Calculations on gaseous Ti(CH2tBu)Cl3⁻ (doublet, anion of: trichloro(neopentyl)titanium) with ωB97X-D3(BJ) yield a Ti-C distance (center to ligand) of 2.100 Å, a shortest Ti-Cl distance (center to ligand) of 2.301 Å, a longest Ti-Cl distance (center to ligand) of 2.310 Å, a smallest C-Ti-Cl angle of 104 degrees, a largest C-Ti-Cl angle of 110 degrees and a smallest Cl-Ti-Cl angle of 107 degrees.

With rev-vdW-DF2, we obtain for CH$_{3}$OH(ads) → CH$_{3}$O(ads) + H(ads) on Ru(0001) with 1.3 nm⁻² of preadsorbed 2,4-dimethylpentadienyl (1.59 nm² cell, dmpd: 2,4-dimethylpentadienyl) (remark: not checked against measurements) a reaction energy (each species adsorbed separately) of -0.62 eV.